Calculated properties

compound & symmetry & system & method & result \\
\hline
HfZrSiO$_{6}$ & P2, no. 3 & +4.5% uniaxial strain parallel to [010] & PBEsol & lattice parameter a 5.599 Å; b 6.673 Å; lattice constant c 5.625 Å; crystal density 3.501 g/cc; average distance from each atom to its closest neighbor 1.770 Å; distance from silicon to the closest atom in its first coordination shell 1.634 Å \\
tungsten molybdenum oxide W$_{2}$MoO$_{9}$ & Cmmm, no. 65 & +1.5% strain along the [001] axis, no transverse cell relaxation & BLYP & calculated smallest direct gap 0.994 eV \\
SnSiGe$_{2}$ & P3m1, no. 156 & -1% equibiaxial strain in (0001) & rSCAN & density of states N(E) averaged over approximately E$_{F}$ ± 0.2 eV 0.058 states/eV per atom \\
SnGeP$_{2}$ & R3m, no. 160 & - & optB86b-vdW & calculated bandgap energy 0.37 eV \\